Simulation summary

Task: estimate the DFT-PBEsol result for U2PN2 (I4/mmm).
Answer: volume per atom 15.0 Å3/atom

Q: What does HISS give for V2ZrCrN4 (vanadium zirconium chromium nitride) (Pmmm, No. 47)?
A: The volume per atom is 10.0 Å3/atom.

Q: What does DFT-r2SCAN give for CsRb3Sr4Sb4 (cesium rubidium strontium antimonide) (I4mm, No. 107)?
A: The volume per atom is 46.7 Å3/atom.

Task: estimate the SevenNet-0 (machine-learned potential) result for intermetallic Nb5Co4Ru2Pt (Imm2, No. 44).
Answer: volume per atom 14.9 Å3/atom

Q: What does DFT-r2SCAN give for monoclinic YbHO2?
A: The volume per atom is 10.2 Å3/atom.

Q: What does DFT-PBEsol give for Al2PSb (R-3m, No. 166)?
A: The volume per atom is 19.3 Å3/atom.

Q: What does DFT-r2SCAN give for Mn4OsGe (Cmmm)?
A: The volume per atom is 13.9 Å3/atom.

Q: What does DFT-r2SCAN give for intermetallic Mn2Co8Al3In3 (Pm, No. 6)?
A: The volume per atom is 12.9 Å3/atom.

Task: estimate the MACE-MPA-0 (machine-learned potential) result for intermetallic Cu2Al (Cmcm, No. 63).
Answer: volume per atom 12.7 Å3/atom

Q: What does DFT-PBEsol give for CoPd2Ge8 (cobalt palladium germanide) (P-1, No. 2)?
A: The volume per atom is 17.4 Å3/atom.

Q: What does PBEsol+D3 give for Sb4SiS8 (F-43m, No. 216)?
A: The volume per atom is 24.4 Å3/atom.

Q: What does EAM (force field) give for intermetallic PdAlPb (F-43m, No. 216)?
A: The volume per atom is 23.5 Å3/atom.

Q: What does r²SCAN+D3(BJ)-ATM give for YPdGe2 (yttrium palladium germanide) (P21/m, No. 11)?
A: The volume per atom is 19.2 Å3/atom.

Task: estimate the DFT-r2SCAN result for BaRuAsF (P4/nmm, No. 129).
Answer: volume per atom 20.5 Å3/atom

Task: estimate the DFT-PBEsol result for intermetallic Rh2SnPb3 (Fmm2, No. 42).
Answer: volume per atom 21.0 Å3/atom

Q: What does DFT-PBEsol give for intermetallic NiPt (I41/amd, No. 141)?
A: The volume per atom is 12.9 Å3/atom.

Task: estimate the MACE-MPA-0 (machine-learned potential) result for Cs2N3Br (P4/mbm, No. 127).
Answer: volume per atom 30.7 Å3/atom

Task: estimate the r²SCAN+rVV10 result for SnSb2TeSe3 (P1, No. 1).
Answer: volume per atom 28.7 Å3/atom

Task: estimate the DFT-PBEsol result for CsCO (I4/mmm).
Answer: volume per atom 20.8 Å3/atom

Q: What does DFT-r2SCAN give for intermetallic NbW6Al (C2/m, No. 12)?
A: The volume per atom is 16.0 Å3/atom.

Task: estimate the MACE-MPA-0 (machine-learned potential) result for RhNbO4 (rhodium niobium oxide) (P2/c, No. 13).
Answer: volume per atom 11.6 Å3/atom

Q: What does DFT-r2SCAN give for MgNi5P2 (magnesium nickel phosphide) (Immm, No. 71)?
A: The volume per atom is 12.1 Å3/atom.

Task: estimate the HSE12 result for iron(II) selenate (Pmn21, No. 31) (remark: not the ground state).
Answer: volume per atom 12.3 Å3/atom

Task: estimate the MACE-MPA-0 (machine-learned potential) result for intermetallic V5Cr4 (I4/mmm, No. 139).
Answer: volume per atom 12.6 Å3/atom